With HSEsol, we obtain for Sr3Fe2O4F2 in I4/mmm a maximum local spin moment of 3.682 Bohr magnetons. Calculations on ordered NbW0.5Mo0.5Co4 in P3m1 with GGA-PBEsol yield a min. optical phonon freq. at Γ (imag. as negative) of 54.55 cm⁻¹. Calculations on ordered Cd0.5Zn0.5Se in P3m1 with PBEsol+D3 yield a cell volume per atom of 24.9 A^3/atom. With r²SCAN, we obtain for CoNi7 in Fm-3m (-1.5% biaxial strain in the (001) plane) a density of states within about 0.2 eV of the Fermi energy of 1.036 states/eV per atom, a DOS spin polarization near E_F of -76.81 % and a maximum local spin moment of 1.900 Bohr magnetons. With PET-MAD-S 1.6 (machine-learned potential), we obtain for TlAuCdS2 in P2/c a B_0 of 26 GPa. Calculations on V4Pd4AgAu3 in C2 (+1% biaxial strain in the (001) plane) with GAM yield a magnetization M of 0.00 μB/atom. Calculations on NiTi2Te4 in C2/m with PET-OMat-S (machine-learned potential) yield a cell volume per atom of 23.0 A^3/atom. Calculations on GdY3Cu2O8 in Amm2 (-2% uniaxial strain along [010]) with GGA-PBEsol yield a maximum first-shell O–neighbour separation r_max of 2.243 angstrom and an average transverse strain of 0.441 %.